Within transition-state theory on ωB97M-V//r2SCAN+rVV10, the reaction OH* + imidazole → N2C3H3* + H2O on amorphous HfO2 with 6.7 OH per nm² (1.19 nm² cell, gas at 10 Pa) (remark: r2SCAN+rVV10 missed its lab check on sticking probabilities; one patch of a glass that a learned potential made; with estimated vibrations) is found to have a log10 of the first-order rate constant for reaction of the adsorbed species, in s⁻¹, at 250 °C of 6.5. Within transition-state theory on ωB97M-V//r2SCAN+rVV10, the reaction OctSH → C8H17S* + H* (by S-H scission; OctSH = 1-octanethiol) on a-Al2O3 with a surface OH coverage of 7.2 per nm² (cell footprint 2.22 nm², gas pressure set to 10 Pa) (remark: r2SCAN+rVV10 missed its lab check on sticking probabilities; one patch of a glass that a learned potential made; the slab has a lower form; with estimated vibrations) is found to have a log10 of the first-order rate constant for reaction of the adsorbed species, in s⁻¹, at 250 °C of 4.7.